Computed values

Task: estimate the r2SCAN result for Nb migration by the vacancy mechanism in HfC (Fm-3m) (on Hf's site, paired with a vacancy of Hf).
Answer: Bader charge on Nb in the most stable configuration 1.76 e, Nb magnetic moment in the lowest-energy configuration 0 μB, relaxation volume in the lowest-energy state -0.4 Å3 and shortest Nb–C interatomic distance in the most stable configuration 2.09 Å

Q: What does r2SCAN+rVV10 on rev-vdW-DF2 geometries give for an ordered monolayer of the thiol C12H10S (R-SH → RS* + ½ H2, R = biphenyl-4-yl) on clean Co(0001) (3.81 molecules per nm², 2 per cell) (remark: not checked against measurements)?
A: The grafting energy per molecule from the vapour onto the ungrafted surface (favourable when negative) is -2.38 eV and the work function Φ of the uncoated substrate is 5.12 eV.

Task: estimate the optB88-vdW//rev-vdW-DF2 result for Al(CH3CH(CH2)CH3)(dmap) adsorbed on Al-terminated Ni2Al3(10-11) (dmap: 1-dimethylamino-2-propoxide) (remark: the same calculation in rev-vdW-DF2 missed its lab check).
Answer: formation energy w.r.t. Al(s) + CH4(g) + H2O(g) + NH3(g) + H2(g) 3.35 eV

Q: What does transition-state theory on rev-vdW-DF2//r2SCAN+rVV10 give for the reaction W(CO)5* → W(CO)4* + CO* (further dissociation; following W(CO)6 → W(CO)5* + CO*; the grafted W is bonded to three Al of the surface) on clean Al(111) (1.10 nm² cell) (remark: not checked against measurements)?
A: The log10 k (k in s⁻¹) at 100 °C is 5.8, the log10 k (k in s⁻¹) at 200 °C is 7.4, the log10 k (k in s⁻¹) at 300 °C is 8.4 and the log10 k (k in s⁻¹) at 400 °C is 9.1.

Q: What does r2SCAN+rVV10 give for the ligand transfer F* + HCOOH → HCOO* + HF, which hands HCOO to a top Sc atom (originally bonded to 5 F) on ScF3(100) at its fivefold site (1.62 nm² cell) (remark: not checked against measurements)?
A: The E_ads of the reactant prior to reaction (more negative = stronger binding) is -1.82 eV, the reaction energy with products still adsorbed, relative to the separated reactants is -1.52 eV and the reaction energy from the separated reactants to the separated products, in the surface's lowest form found is -0.75 eV.

Q: What does rev-vdW-DF2 give for the band of the bend of SiH bonded to Ge and two Si (2 modes per cell) at the reacting site after the step Br* + H* → HBr(g) (at two bonded surface atoms (Ge-Br and Ge-H)) on Si(110) covered with hydrogen except at the reacting site (1.3 nm² cell) (remark: the product may have lower forms)?
A: The harmonic band position averaged over modes with intensities as weights is 590 cm⁻¹.

Task: estimate the rev-vdW-DF2 result for an ordered monolayer of the carboxylic acid C13H23F3O2 (R-COOH → RCOO* + ½ H2, R = 12,12,12-trifluorododecyl) on bare NiAl(110) (4.33 molecules per nm², 1 per cell).
Answer: number of gauche defects in the tails 0 per cell, average number of bonds between adsorbate and surface, Nb 2 per molecule and bond length ⟨r(O_mol–Al_surf)⟩ 1.90 Å

Q: What does r2SCAN give for Ti2AlC (#194) (MAX-phase structure, in tension along [0001], other stresses relaxed)?
A: The strain energy at 1% tensile strain is 1.2 meV/atom, the strain energy at 2.5% tensile strain is 7.3 meV/atom, the strain energy at 5% tensile strain is 27.8 meV/atom, the strain energy at 7.5% tensile strain is 59.3 meV/atom, the strain energy at 10% tensile strain is 99.6 meV/atom and the strain energy at 12.5% tensile strain is 146.2 meV/atom.

Task: estimate the ωB97X-D3(BJ) result for gaseous Rh(GeH3)(CO)4.
Answer: μ 0.99 D

Task: estimate the DD-PBE0 on HSE06 geometries result for Te on O's site in monoclinic HfO2 (P21/c) (charge -1, spin 1/2, on the O site with 3 Hf at a mean 2.08 Å, about C1 symmetry, nucleus: Hf with 7 O at 2.04 to 2.28 Å, 3.03 Å from the atom with the most spin) (remark: hardly checked against measurements for such a metal; the orbital term is left out, and may be large; the isotropic part lacks core polarization).
Answer: Hf-177 isotropic HFCC -20.3 MHz and dipolar ¹⁷⁷Hf hyperfine coupling constant T (A∥ = a_iso + 2T) 6.10 MHz

Task: estimate the HSE06 result for C_B–Mg_B in zinc blende BN (charge -1, spin 1/2, about C1 symmetry, nucleus: B with 4 N at 1.54 to 1.59 Å, 2.55 Å from the atom with the most spin) (remark: this charge is never the stable one; in a test radical the isotropic part was over 25% off the all-electron value).
Answer: a_iso(¹¹B) 11.1 MHz and ¹¹B anisotropic hyperfine constant b (A∥ = a + 2b) 1.82 MHz

Q: What does r2SCAN+rVV10 give for a bilayer of GaSe-type GaInS2 (S-Ga-In-S from the bottom) on GaSe-type GaInS2 (S-In-Ga-S from the bottom) sliding from AbbA BccB to AbbA CaaC stacking (sites lettered from the bottom, anions in capitals) (remark: this method missed its lab check)?
A: The shear domain wall thickness in the FK model is 3.73 nm.

Q: What does r2SCAN give for Pb-doped 3C-SiC (F-43m) with 6.25% of the Si sites substituted (3.0×10²¹ cm⁻³) (periodic array of neutral dopants, at the undoped r2SCAN lattice, no spin-orbit coupling) (remark: not checked against measurements)?
A: The doping-induced shift of the lowest sublevel of the split valence band edge is -0.829 eV, the spectral weight of the lowest VBM-derived level is 10 %, the change in energy with doping of the next-to-lowest level arising from valence band edge splitting is 0.046 eV and the second-lowest-sublevel spectral weight of the split valence band edge Ev is 81 %.

Task: estimate the rev-vdW-DF2 result for the reaction Ti(CH3)2Cp2* → Ti(CH2)(CH3)Cp2* + H* on Si-terminated C54-TiSi2(111) precovered with 17.6 Ti per nm² (1.82 nm² cell) (remark: the program warned about an electronic state).
Answer: length of the breaking C-H bond in the transition state 1.53 Å, modulus of the imaginary harmonic frequency of the transition structure on a rigid slab 1062 cm⁻¹, net QTAIM charge on the adsorbate in the transition state -3.03 e and ZPE correction to Ea,fwd -0.11 eV

Q: What does r2SCAN give for an In atom (bonded to 5 O; to 6 O without the defect; 2.95 Å from the defect) at interstitial H (charge -1; as a hydroxyl; nearest metals Zn at 2.5 Å, Zn at 2.6 Å, Ga at 2.7 Å, In at 2.9 Å and Zn at 3.0 Å) in amorphous oxide with a metal composition of In:Ga:Zn = 1:1:2 (remark: such values missed their lab check, which had only other elements; a learned potential made the glass; metals trap two of the electrons, and in HSE06 such forms are almost never as stable as charge +1; includes a lasting rearrangement of the glass)?
A: The ¹¹⁵In C_Q is -239 MHz and the EFG asymmetry parameter η is 0.71.

Task: estimate the optB88-vdW//rev-vdW-DF2 result for Al(CH3)2ClI(ads) → Al(CH3)2Cl(ads) + I(ads) on Al-terminated D023-ZrAl3(110) (remark: the same calculation in rev-vdW-DF2 missed its lab check; the saddle is mainly another motion than the bond's breaking).
Answer: activation energy (Ea) relative to the adsorbed reactant state 0.41 eV

Q: What does RPBE//rev-vdW-DF2 give for the ALD surface step NH3* + O* → NH2* + OH* on Ir(111) with 9.7 nm⁻² of preadsorbed O (1.03 nm² cell) (remark: the layer rearranges into a higher form than its reference, and a lower one may exist; the search may have missed a lower arrangement of the layer)?
A: The activation energy relative to the separately adsorbed reactants is 0.59 eV, the Ea of the reverse step, with the products adsorbed apart as the reference is 0.04 eV and the coverage-induced shift of the transition-state energy from its clean-surface value, both relative to the gas phase is 1.11 eV.

Q: What does r2SCAN+rVV10//rev-vdW-DF2 give for the reaction Cu(hfac)(vtms)* → Cu(CF3C(O)CC(CF3)O)(vtms)* + H* on Al-terminated θ-CuAl2(001) precovered with 5.5 C2H5 per nm² (1.83 nm² cell, hfac: hexafluoroacetylacetonate, vtms: vinyltrimethylsilane, SiC5H12) (remark: the same calculation in rev-vdW-DF2 missed its lab check on clean surfaces' barriers; the surface itself rearranges; it may split as it lands; the layer rearranges into a higher form than its reference, and a lower one may exist)?
A: The activation energy (Ea) relative to the adsorbed reactant state is 2.77 eV.

Task: estimate the r2SCAN result for V_Ga near the interface of SiO2 on polar Al0.25Ga0.75N surfaces (3.2 Å into the Al0.25Ga0.75N from interface 1, the metal face, (0001), of Al0.25Ga0.75N against SiO2, at a site bonded to 4 N, Fermi level at the VBM of Al0.25Ga0.75N, against α-Ga) (remark: one site in one model; not converged with the cell's size; not checked against measurements).
Answer: E_form(q = -3) 12.39 eV

Task: estimate the rev-vdW-DF2 result for the reaction Al(Me-amd)Cl2* → Al(Me-amd)Cl* + Cl* on Al/Cu-terminated η2-CuAl(001) (axes b < c < a) (Me-amd: N,N'-dimethylacetamidinate) (remark: this method missed its lab check).
Answer: activation energy (Ea) relative to the adsorbed reactant state 0.30 eV and Ea,app (from the gas-phase reactant) -1.76 eV

Q: What does rev-vdW-DF2 give for an ordered monolayer of the phosphonic acid C7H9O3P (R-PO(OH)2 → RPO3H* + ½ H2, R = benzyl) on clean Ru(0001) (4.54 molecules per nm², 2 per cell) (remark: this kind of calculation missed its lab check)?
A: The coating thickness t (highest atom of the surface before coating to highest atom of the monolayer, H ignored) is 7.5 Å.

Q: What does r2SCAN give for Rh diffusion by exchange with a vacancy in NbC (#225) (on C's site, paired with a vacancy of C)?
A: The Bader charge on Rh in the most stable configuration is -1.20 e, the Rh magnetic moment in the lowest-energy configuration is 0 μB, the relaxation volume in the lowest-energy state is 11.8 Å3, the shortest Rh–Nb interatomic distance in the most stable configuration is 2.45 Å and the shortest Rh–C interatomic distance in the most stable configuration is 3.18 Å.

Q: What does r2SCAN+rVV10 give for a perovskite (SrZrO3)_8 cell with 1 Sr missing and Nb occupying 2 of the Zr positions (lowest arrangement found, stress-free, space group P1) (remark: not checked against measurements)?
A: The effective CN of Zr atoms is 5.9, the largest zirconium shift from the ideal position is 0.08 Å, the mean bond distance around Nb is 1.995 Å, the d_min of Nb bonds is 1.944 Å, the effective CN of Nb atoms is 6 and the largest niobium shift from the ideal position is 0.04 Å.

Task: estimate the r2SCAN result for an O atom (bonded to 4 Ga; 2.42 Å from the defect) at interstitial H (charge -1; as a hydroxyl; nearest metals Ga at 2.3 Å, Ga at 2.5 Å, Ga at 2.7 Å, Ga at 2.8 Å and Ga at 3.0 Å) in non-crystalline Ga2O3 (remark: not checked against measurements; a learned potential made the glass; metals trap two of the electrons; includes a lasting rearrangement of the glass; without the cell's charged background, about 0.2 eV higher per unit of positive charge; with the core hole its sign may differ).
Answer: initial-state O 1s core-level shift (CLS) from the mean O binding energy in the defect-free film -0.37 eV and initial-state chemical shift of the O 1s XPS binding energy from the same atom's defect-free value -0.01 eV

Task: estimate the r2SCAN result for CdTe (F-43m) with Br replacing 1.56% of the Te atoms (2.3×10²⁰ cm⁻³) (periodic array of neutral dopants, at the undoped r2SCAN+rVV10 lattice) (remark: not checked against measurements).
Answer: change in Fermi level penetration into the conduction band caused by the spin–orbit interaction (undoped host, rigid-band model, matched electron concentration) 0.012 eV

Q: What does rev-vdW-DF2 give for stepped Rh(211) with one Rh atom at a depth of 2.2 Å replaced by Sc (remark: this method missed its lab check on pure metals)?
A: The E_sub (Sc replacing Rh, solid Sc and Rh as references) is -2.42 eV and the energy of segregation from the corresponding site 4.5 Å deep to this site (negative if favorable) is -0.53 eV.

Task: estimate the PBEsol result for the band of the bend of OH bonded to Al and In (the lower in wavenumber of 2 such; one mode per cell) at the reacting site before the step O-H* + O-AlCl2* → (O)2AlCl* + HCl (earlier: AlCl3 monomer binds at O-H and loses Cl as HCl) on a-InGaZnO4 with 6.9 surface OH sites per nm² (1.2 nm² cell) (remark: not checked against measurements; one small patch, and a learned potential made the glass; other bonds also changed, which the equation doesn't show; rough, from few k-points).
Answer: in-plane infrared intensity Ix + Iy per cell 24 km/mol

Q: What does r2SCAN give for an H atom (neighbours Ga at 1.56 Å (which has 3 O); nearest O at 2.40 and 2.72 Å) at an O vacancy with one H 3.2 Å away (charge 0; as H on metal; the missing O was bonded to 2 Ga and 1 Zn; the metals nearest to the vacant site are Ga at 1.6 Å, Zn at 1.7 Å, Zn at 2.6 Å, Ga at 3.1 Å and Ga at 3.2 Å) in amorphous Ga-Zn oxide (Ga:Zn = 1:1) (remark: a learned potential made the glass; this form is never the stable one in HSE06)?
A: The local s spin magnetization inside the PAW sphere is 0.014 electrons.

Q: What does r2SCAN give for Cu on Hf's site in HfSiO4 (I41/amd) (net spin 3 μB at charge 0 and 2 μB at charge -1) (remark: the same atoms are lower as another defect; the spin is unsure)?
A: The ΔQ in the one-dimensional configuration coordinate diagram (0/-1) is 1.67 amu^½ Å and the maximum atomic displacement between charge states 0 and -1 is 0.07 Å.

Task: estimate the optB88-vdW//rev-vdW-DF2 result for the splitting of surface-bound SiBr3CH3 into surface-bound SiBr2CH3 and one bromine adatom on the molybdenum/silicon-terminated (110) face of tetragonal MoSi2 (remark: the same calculation in rev-vdW-DF2 missed its lab check; further bonds break past the saddle).
Answer: activation energy (Ea) relative to the adsorbed reactant state 0.41 eV and Ea,app (from the gas-phase reactant) -1.92 eV

Task: estimate the r2SCAN result for an O atom (bonded to 1 In and 2 Ga; 2.61 Å from the defect) at interstitial H (charge -1; as H on metal; nearest metals Ga at 1.6 Å, In at 2.1 Å, Ga at 3.0 Å, Ga at 3.0 Å and Ga at 3.3 Å) in amorphous In-Ga oxide (In:Ga = 1:5) (remark: not checked against measurements; a learned potential made the glass; usually not the lowest form at this charge; without the cell's charged background, about 0.2 eV higher per unit of positive charge; with the core hole its sign may differ).
Answer: initial-state O 1s core-level shift (CLS) from the mean O binding energy in the defect-free film -0.40 eV and initial-state chemical shift of the O 1s XPS binding energy from the same atom's defect-free value 0.03 eV

Task: estimate the harmonic transition-state theory on RPBE//rev-vdW-DF2 result for the reaction AlH2(iPr-amd)* → AlH(iPr-amd)* + H* on Cu(111) (iPr-amd: N,N'-diisopropylacetamidinate).
Answer: reactive sticking coefficient at 300 °C (log10) -1.2